revPBE+D3 predicts that AlTa2C MAX phase (remark: the same as without the splitting, since it is a metal in revPBE+D3) has a highest zone-center phonon frequency with LO-TO splitting of 686 cm^-1.
HSEsol gives double perovskite WMgBa2O6 a computed E_gap of 4.41 eV.